Calculated properties

## BeSO4 (beryllium sulfate) [Cc, #9]
r2SCAN results
electronic permittivity by r2SCAN: 2.26

## PaAs [Fm-3m, #225]
r2SCAN results
shear modulus: 64 GPa
Young's modulus: 163 GPa